monoclinic Ga$_{2}$Se$_{5}$ in C2/m, no. 12, interstitial C atom by r2SCAN+rVV10, against HSE06's band edges → E$_{C}$ − E$_{D}$ 1.06 eV
ferroelectric lithium tantalate, Ta-site Ti by r2SCAN, against HSE06's band edges → E$_{C}$ − E$_{D}$ 4.22 eV, energy of the defect's acceptor level (E$_{VBM}$ = 0) 1.16 eV, min(E$_{T}$ − E$_{V}$, E$_{C}$ − E$_{T}$) for the deepest defect level 1.16 eV
trigonal ordered Mg$_{0.8}$Cd$_{0.2}$Te in P3m1, no. 156, Te-site Bi by r2SCAN+rVV10, against HSE06's band edges → E$_{C}$ − E$_{D}$ 2.09 eV, energy of the defect's acceptor level (E$_{VBM}$ = 0) 1.08 eV, min(E$_{T}$ − E$_{V}$, E$_{C}$ − E$_{T}$) for the deepest defect level 1.08 eV
orthorhombic HfY$_{2}$O$_{5}$ in Cmcm, no. 63, interstitial S atom by r2SCAN, against HSE06's band edges → E$_{C}$ − E$_{D}$ 3.93 eV, energy of the defect's acceptor level (E$_{VBM}$ = 0) 3.11 eV, min(E$_{T}$ − E$_{V}$, E$_{C}$ − E$_{T}$) for the deepest defect level 2.68 eV
ZnMoO4 in P-1, Cu on Zn's site by r2SCAN, against HSE06's band edges → E$_{C}$ − E$_{D}$ 4.01 eV, energy of the defect's acceptor level (E$_{VBM}$ = 0) 3.46 eV, min(E$_{T}$ − E$_{V}$, E$_{C}$ − E$_{T}$) for the deepest defect level 1.63 eV
monoclinic HgAg$_{2}$GeTe$_{3}$S in Cm, no. 8, interstitial Zn atom by r2SCAN+rVV10, against HSE06's band edges → E$_{C}$ − E$_{D}$ 0.20 eV, min(E$_{T}$ − E$_{V}$, E$_{C}$ − E$_{T}$) for the deepest defect level 0.20 eV
tetragonal bismuth oxyselenide (Bi$_{2}$O$_{2}$Se) in I4/mmm, no. 139, Se vacancy by a hydrogen-like model (on r2SCAN's band mass) (remark: a hydrogen-like estimate) → E$_{C}$ − E$_{D}$ 0.00 eV, min(E$_{T}$ − E$_{V}$, E$_{C}$ − E$_{T}$) for the deepest defect level 0.00 eV
tetragonal HgCuAgGeTe$_{4}$ in I$\bar{4}$, no. 82, interstitial N atom by r2SCAN, against HSE06's band edges → E$_{C}$ − E$_{D}$ 0.09 eV, min(E$_{T}$ − E$_{V}$, E$_{C}$ − E$_{T}$) for the deepest defect level 0.09 eV
GeSiS4 in I-4, P on S's site by r2SCAN, against HSE06's band edges → E$_{C}$ − E$_{D}$ 2.51 eV, energy of the defect's acceptor level (E$_{VBM}$ = 0) 2.07 eV, min(E$_{T}$ − E$_{V}$, E$_{C}$ − E$_{T}$) for the deepest defect level 1.51 eV
rhombohedral tellurium disulfide (TeS$_{2}$) in R$\bar{3}$m, no. 166, interstitial Zn atom by a hydrogen-like model (on r2SCAN+rVV10's band mass) (remark: a hydrogen-like estimate) → E$_{C}$ − E$_{D}$ 0.00 eV, min(E$_{T}$ − E$_{V}$, E$_{C}$ − E$_{T}$) for the deepest defect level 0.00 eV
monoclinic SiSeS in P2$_{1}$/c, no. 14, Si-site Cd by r2SCAN+rVV10, against HSE06's band edges → E$_{C}$ − E$_{D}$ 3.23 eV, energy of the defect's acceptor level (E$_{VBM}$ = 0) 1.88 eV, min(E$_{T}$ − E$_{V}$, E$_{C}$ − E$_{T}$) for the deepest defect level 1.81 eV
uzonite (tetraarsenic pentasulfide), interstitial Ca atom by r2SCAN+rVV10, against HSE06's band edges → E$_{C}$ − E$_{D}$ 0.66 eV, min(E$_{T}$ − E$_{V}$, E$_{C}$ − E$_{T}$) for the deepest defect level 1.14 eV
CuIn2AsS2 in I-4m2, interstitial P by r2SCAN, against HSE06's band edges → E$_{C}$ − E$_{D}$ 0.55 eV, min(E$_{T}$ − E$_{V}$, E$_{C}$ − E$_{T}$) for the deepest defect level 0.09 eV
monoclinic ZnCd$_{2}$Te$_{3}$ in Cc, no. 9, Zn-site Cr by r2SCAN+rVV10, against HSE06's band edges → E$_{C}$ − E$_{D}$ 1.35 eV, energy of the defect's acceptor level (E$_{VBM}$ = 0) 1.30 eV, min(E$_{T}$ − E$_{V}$, E$_{C}$ − E$_{T}$) for the deepest defect level 0.46 eV
Hf2(CN2)N2 in P-3m1, C on N's site by r2SCAN, against HSE06's band edges → E$_{C}$ − E$_{D}$ 2.47 eV, energy of the defect's acceptor level (E$_{VBM}$ = 0) 1.07 eV, min(E$_{T}$ − E$_{V}$, E$_{C}$ − E$_{T}$) for the deepest defect level 1.07 eV, defect PL peak position 2.09 eV, classical capture barrier 1.96 eV
Mg2Si2As3P in C2, Al on Si's site by r2SCAN, against HSE06's band edges → E$_{C}$ − E$_{D}$ 1.83 eV